Calculated properties

substrate-free HfO₂ film 3 cation layers thick, cut parallel to the (111) plane of the monoclinic P21/c crystal, clean surface by one-shot HSE06 on r2SCAN+rVV10 orbitals and geometries (remark: this method missed its lab check; the k-mesh can miss a band edge) → ionization energy from the bulk VBM averaged over both surfaces 8.11 eV
substrate-free Hf₀.₅Zr₀.₅O₂ film 8 cation layers thick, cut parallel to the (011) plane of the monoclinic P21/c crystal, alternating Hf and Zr planes, 2 O per surface per 38 Å² cell replaced by 2 F each by one-shot HSE06 on r2SCAN+rVV10 orbitals and geometries (remark: not checked against measurements; the k-mesh can miss a band edge) → ionization energy averaged over both surfaces 10.41 eV, Eea averaged over the two sides 4.83 eV, calculated bandgap (counting any surface states) 5.59 eV